First-principles data

1. isolated neutral P–Sn atom pair, lowest electronic state found, unrestricted calculation: scalar-relativistic r2SCAN net number of unpaired spins (0.6 Å apart) 1, net number of unpaired spins (0.7 Å apart) 1, net number of unpaired spins (0.8 Å apart) 1, net number of unpaired spins (0.9 Å apart) 1, net number of unpaired spins (1 Å apart) 1, net number of unpaired spins (1.1 Å apart) 1
2. isolated neutral K–Tc atom pair, lowest electronic state found, unrestricted calculation: scalar-relativistic MP2 (remark: unlike r2SCAN's) net number of unpaired spins (1.5 Å apart) 2, net number of unpaired spins (1.6 Å apart) 2, net number of unpaired spins (2 Å apart) 2
3. isolated neutral Mg–Au atom pair, lowest electronic state found, unrestricted calculation: scalar-relativistic r2SCAN net number of unpaired spins (2 Å apart) 1, net number of unpaired spins (2.2 Å apart) 1
4. isolated neutral Hg–Tl atom pair, lowest electronic state found, unrestricted calculation: scalar-relativistic MP2 (remark: unlike r2SCAN's) net number of unpaired spins (1.5 Å apart) 1
5. isolated neutral Ga–Y atom pair, lowest electronic state found, unrestricted calculation: scalar-relativistic r2SCAN net number of unpaired spins (1.3 Å apart) 0.00, net number of unpaired spins (1.4 Å apart) 0.00, net number of unpaired spins (1.5 Å apart) 0.00, net number of unpaired spins (1.6 Å apart) 0.00, net number of unpaired spins (1.8 Å apart) 0.00, net number of unpaired spins (2 Å apart) 2
6. isolated neutral Pd–I atom pair, lowest electronic state found, unrestricted calculation: scalar-relativistic r2SCAN net number of unpaired spins (0.8 Å apart) 1, net number of unpaired spins (0.9 Å apart) 1, net number of unpaired spins (1 Å apart) 1, net number of unpaired spins (1.1 Å apart) 1, net number of unpaired spins (1.2 Å apart) 1, net number of unpaired spins (1.3 Å apart) 1
7. isolated neutral Cr–Ge atom pair, lowest electronic state found, unrestricted calculation: scalar-relativistic r2SCAN net number of unpaired spins (1.2 Å apart) 4, net number of unpaired spins (1.3 Å apart) 4, net number of unpaired spins (1.4 Å apart) 4, net number of unpaired spins (1.5 Å apart) 4
8. isolated neutral He–Nb atom pair, lowest electronic state found, unrestricted calculation: scalar-relativistic MP2 (remark: unlike r2SCAN's) net number of unpaired spins (0.5 Å apart) 1, net number of unpaired spins (0.6 Å apart) 1, net number of unpaired spins (0.7 Å apart) 1, net number of unpaired spins (0.8 Å apart) 1, net number of unpaired spins (0.9 Å apart) 1, net number of unpaired spins (1 Å apart) 3
9. isolated neutral F–Y atom pair, lowest electronic state found, unrestricted calculation: scalar-relativistic CCSD(T) (remark: unlike r2SCAN's) net number of unpaired spins (0.7 Å apart) 2, net number of unpaired spins (1 Å apart) 0.00
10. isolated neutral B–Al atom pair, lowest electronic state found, unrestricted calculation: scalar-relativistic r2SCAN net number of unpaired spins (0.3 Å apart) 2, net number of unpaired spins (0.35 Å apart) 2, net number of unpaired spins (0.4 Å apart) 2, net number of unpaired spins (0.45 Å apart) 2, net number of unpaired spins (0.5 Å apart) 2, net number of unpaired spins (0.6 Å apart) 2
11. an isolated pair of neutral Xe and Lu atoms, lowest electronic state found, spin-unrestricted: scalar-relativistic r2SCAN net number of unpaired spins (1.1 Å apart) 1, net number of unpaired spins (1.2 Å apart) 1, net number of unpaired spins (1.3 Å apart) 1, net number of unpaired spins (1.4 Å apart) 3, net number of unpaired spins (1.5 Å apart) 3, net number of unpaired spins (1.6 Å apart) 1
12. isolated neutral Ti–W atom pair, lowest electronic state found, unrestricted calculation: scalar-relativistic MP2 (remark: less sure, as one determinant describes the pair poorly; unlike r2SCAN's) net number of unpaired spins (1.6 Å apart) 0.00, net number of unpaired spins (1.8 Å apart) 2, net number of unpaired spins (2 Å apart) 0.00
13. isolated neutral C–Ag atom pair, lowest electronic state found, unrestricted calculation: scalar-relativistic MP2 (remark: unlike r2SCAN's) net number of unpaired spins (1 Å apart) 1, net number of unpaired spins (1.1 Å apart) 1, net number of unpaired spins (1.2 Å apart) 1, net number of unpaired spins (1.3 Å apart) 1, net number of unpaired spins (1.4 Å apart) 1, net number of unpaired spins (1.5 Å apart) 1
14. isolated neutral Ca–Tl atom pair, lowest electronic state found, unrestricted calculation: scalar-relativistic LDA (remark: unlike r2SCAN's) net number of unpaired spins (0.5 Å apart) 1, net number of unpaired spins (1.4 Å apart) 1, net number of unpaired spins (2.6 Å apart) 1
15. isolated neutral Co–Tl atom pair, lowest electronic state found, unrestricted calculation: scalar-relativistic r2SCAN net number of unpaired spins (0.8 Å apart) 2, net number of unpaired spins (0.9 Å apart) 2, net number of unpaired spins (1 Å apart) 2, net number of unpaired spins (1.1 Å apart) 2, net number of unpaired spins (1.2 Å apart) 2, net number of unpaired spins (1.3 Å apart) 0.00
16. isolated neutral B–C atom pair, lowest electronic state found, unrestricted calculation: scalar-relativistic ωB97M-V (remark: unlike r2SCAN's) net number of unpaired spins (1 Å apart) 1
17. an isolated pair of neutral Nb and Lu atoms, lowest electronic state found, spin-unrestricted: scalar-relativistic r2SCAN net number of unpaired spins (2 Å apart) 2, net number of unpaired spins (2.2 Å apart) 2
18. an isolated pair of neutral Xe and W atoms, lowest electronic state found, spin-unrestricted: scalar-relativistic LDA (remark: unlike r2SCAN's) net number of unpaired spins (0.6 Å apart) 2, net number of unpaired spins (1.3 Å apart) 0.00, net number of unpaired spins (2.2 Å apart) 4, net number of unpaired spins (2.4 Å apart) 4
19. isolated neutral N–V atom pair, lowest electronic state found, unrestricted calculation: scalar-relativistic LDA (remark: unlike r2SCAN's) net number of unpaired spins (0.45 Å apart) 0.00, net number of unpaired spins (0.5 Å apart) 0.00
20. an isolated pair of neutral Al and Sn atoms, lowest electronic state found, spin-unrestricted: scalar-relativistic CCSD(T) (remark: unlike r2SCAN's) net number of unpaired spins (0.3 Å apart) 1
21. isolated neutral He–Pt atom pair, lowest electronic state found, unrestricted calculation: scalar-relativistic Hartree-Fock (remark: unlike r2SCAN's) net number of unpaired spins (1.6 Å apart) 2
22. isolated neutral Br–Sr atom pair, lowest electronic state found, unrestricted calculation: scalar-relativistic r2SCAN net number of unpaired spins (0.3 Å apart) 1, net number of unpaired spins (0.35 Å apart) 1, net number of unpaired spins (0.4 Å apart) 1, net number of unpaired spins (0.45 Å apart) 1, net number of unpaired spins (0.5 Å apart) 1, net number of unpaired spins (0.6 Å apart) 1
23. isolated neutral Ca–Lu atom pair, lowest electronic state found, unrestricted calculation: scalar-relativistic Hartree-Fock (remark: unlike r2SCAN's) net number of unpaired spins (2 Å apart) 1, net number of unpaired spins (2.2 Å apart) 1, net number of unpaired spins (2.4 Å apart) 1, net number of unpaired spins (2.6 Å apart) 1
24. isolated neutral Fe–As atom pair, lowest electronic state found, unrestricted calculation: scalar-relativistic r2SCAN net number of unpaired spins (2 Å apart) 5
25. an isolated pair of neutral Cr and Rb atoms, lowest electronic state found, spin-unrestricted: scalar-relativistic r2SCAN net number of unpaired spins (0.25 Å apart) 1, net number of unpaired spins (0.3 Å apart) 1, net number of unpaired spins (0.35 Å apart) 3, net number of unpaired spins (0.4 Å apart) 3, net number of unpaired spins (0.45 Å apart) 3, net number of unpaired spins (0.5 Å apart) 3
26. isolated neutral K–Ir atom pair, lowest electronic state found, unrestricted calculation: scalar-relativistic r2SCAN net number of unpaired spins (0.3 Å apart) 0.00, net number of unpaired spins (0.35 Å apart) 0.00, net number of unpaired spins (0.4 Å apart) 0.00, net number of unpaired spins (0.45 Å apart) 0.00, net number of unpaired spins (0.5 Å apart) 0.00, net number of unpaired spins (0.6 Å apart) 0.00
27. isolated neutral Tc–Pb atom pair, lowest electronic state found, unrestricted calculation: scalar-relativistic MP2 (remark: less sure, as one determinant describes the pair poorly; unlike r2SCAN's) net number of unpaired spins (2 Å apart) 1
28. isolated neutral Ar–Ar atom pair, lowest electronic state found, unrestricted calculation: scalar-relativistic r2SCAN net number of unpaired spins (1.2 Å apart) 0.00, net number of unpaired spins (1.3 Å apart) 2, net number of unpaired spins (1.4 Å apart) 2, net number of unpaired spins (1.5 Å apart) 0.00, net number of unpaired spins (1.6 Å apart) 0.00, net number of unpaired spins (1.8 Å apart) 0.00
29. isolated neutral Ni–Ag atom pair, lowest electronic state found, unrestricted calculation: scalar-relativistic r2SCAN net number of unpaired spins (1.3 Å apart) 1, net number of unpaired spins (1.4 Å apart) 1, net number of unpaired spins (1.5 Å apart) 1, net number of unpaired spins (1.6 Å apart) 1, net number of unpaired spins (1.8 Å apart) 1, net number of unpaired spins (2 Å apart) 1
30. isolated neutral Rh–Pd atom pair, lowest electronic state found, unrestricted calculation: scalar-relativistic ωB97M-V (remark: unlike r2SCAN's) net number of unpaired spins (0.7 Å apart) 3, net number of unpaired spins (0.8 Å apart) 3, net number of unpaired spins (1.6 Å apart) 1
31. isolated neutral I–Ir atom pair, lowest electronic state found, unrestricted calculation: scalar-relativistic PBE0 (remark: unlike r2SCAN's) net number of unpaired spins (0.4 Å apart) 0.00
32. isolated neutral Sn–Ta atom pair, lowest electronic state found, unrestricted calculation: scalar-relativistic r2SCAN net number of unpaired spins (0.45 Å apart) 1, net number of unpaired spins (0.5 Å apart) 1, net number of unpaired spins (0.6 Å apart) 1, net number of unpaired spins (0.7 Å apart) 1, net number of unpaired spins (0.8 Å apart) 1, net number of unpaired spins (0.9 Å apart) 1